Computed values

Crystal; System; Functional; Remark; Result
gas-phase reaction cyclo[CH2CH2CH2CHCH] → CpH + H2; -; PBE0-D3(BJ); not checked against measurements; "molar reaction enthalpy at 298 K 112.1 kJ mol⁻¹; ΔS at 298 K and 1 bar 114 J/(mol K)"
gas-phase reaction CH3NCO → CH3 + NCO; -; ωB97M(2)//PBE0-D3(BJ); not checked against measurements; molar reaction enthalpy at 298 K 384.4 kJ mol⁻¹
isolated slab with 2 metal-atom layers built from bulk antipolar Pbca Hf₀.₅Zr₀.₅O₂ in the (211) orientation; orientation given in the axes of a 10.0 × 5.2 × 5.1 Å cell, Hf planes alternating with Zr planes, both faces clean; r2SCAN+rVV10; "not checked against measurements; it may have no barrier to the lower form; only metastable"; "surface stress along the 7.29 Å cell edge (tensile positive) 3.89 N/m; surface stress ⊥ 7.29 Å cell edge (+ tensile, − compressive) 3.73 N/m; absolute value of the shear surface stress τxy with x parallel to the 7.29 Å lattice vector 0.22 N/m"
dissociation of adsorbed CpH into adsorbed Cp and H on Al/Co-terminated CoAl(110); -; RPBE//rev-vdW-DF2; not checked against measurements; reaction energy for separately adsorbed reactants and products 0.01 eV